First-principles data

Ru(0001), with a full layer of H in fcc hollows, C atom (in a molecule with no bond to the surface; bonded to 3 H and N; one of 2 alike) of intact adsorbed SiMe3(NMe2), coverage 0.99 per nm² | r2SCAN on r2SCAN+rVV10 geometries | ground-state Bader charge of C: 0.39 e | atoms-in-molecules (AIM) charge on C with the core vacancy present and its charge counted: -0.76 e | ΔN_Bader of the adsorbate (core-hole state minus ground state, overestimates charge transfer): 0.22